formula; symmetry; system; functional; electronic contribution to the dielectric constant as entered in AMSET
Pb4SrSe5; R-3m; -; perturbation theory (r2SCAN); 11.8
Bi4Ba3; P2_13; temperature: 300, bands: hse06, carriers: holes, doping: 19; perturbation theory (r2SCAN); 14.0
InTlSe2; R-3m; -; perturbation theory (r2SCAN); 11.0
KTl6In7S14; R-3; temperature: 600, bands: hse06, carriers: electrons, doping: 19; perturbation theory (r2SCAN); 8.3
Ag3Cu8AuO6; P-1; -; perturbation theory (r2SCAN+U); 7.1
Mg4GeO6; R-3m; temperature: 300, bands: hse06, carriers: electrons, doping: 19; perturbation theory (r2SCAN); 3.0
Bi2Au3La3Sb2; I2_13; temperature: 900, bands: hse06, carriers: holes, doping: 19; perturbation theory (r2SCAN); 25.8
Ba4BiNSe; I4mm; temperature: 600, bands: hse06, carriers: holes, doping: 19; perturbation theory (r2SCAN); 7.5
InNaSb3As; Pnma; temperature: 300, bands: hse06, carriers: electrons, doping: 19; perturbation theory (r2SCAN); 12.4
CuGaGeTe4; I-4; temperature: 600, bands: hse06, carriers: electrons, doping: 19; perturbation theory (r2SCAN); 12.1
Ge4Te3S; R-3m; temperature: 600, bands: hse06, carriers: holes, doping: 19; perturbation theory (r2SCAN); 21.6
ZnAg2SiTe4; I-42m; temperature: 600, bands: hse06, carriers: electrons, doping: 19; perturbation theory (r2SCAN); 9.7
half-Heusler CoTiAs; -; temperature: 300, bands: hse06, carriers: holes, doping: 19; perturbation theory (r2SCAN); 17.7
α-As2Te3; C2/m; temperature: 300, bands: hse06, carriers: holes, doping: 19; perturbation theory (r2SCAN); 29.6
GaCsP2; Cmme; -; perturbation theory (r2SCAN); 7.0
Cd2SbAs; P2_12_12_1; temperature: 600, bands: hse06, carriers: electrons, doping: 19; perturbation theory (r2SCAN); 20.4
InZn2SbO6; R3; temperature: 300, bands: hse06, carriers: electrons, doping: 19; perturbation theory (r2SCAN); 4.3
Ag3NSeO3; R3c; -; perturbation theory (r2SCAN); 5.1
BiInNaSb3; Pnma; temperature: 600, bands: hse06, carriers: electrons, doping: 19; perturbation theory (r2SCAN); 14.0
CuCdAuSiTe4; I-4; temperature: 600, bands: hse06, carriers: electrons, doping: 19; perturbation theory (r2SCAN); 12.3
LiBaH3; Pm-3m; temperature: 900, bands: hse06, carriers: holes, doping: 19; perturbation theory (r2SCAN); 4.5
stannite HgCu2SiTe4; -; temperature: 300, bands: hse06, carriers: holes, doping: 19; perturbation theory (r2SCAN); 13.6
MoLiO2; F-43m; -; perturbation theory (r2SCAN); 6.8
LaIn3S6; P21/m; -; perturbation theory (r2SCAN); 7.6